Computed values

adsorbed N atom on the Ru(0001) surface, the most weakly bound atom of an adsorbed layer of 5.2 N atoms/nm² (3 per cell), with the others left on the surface, most stable site | rev-vdW-DF2 | max. host atom displacement (combined effect of all N in the cell): 0.05 angstrom | host-lattice strain energy per cell due to all N atoms: 0.16 eV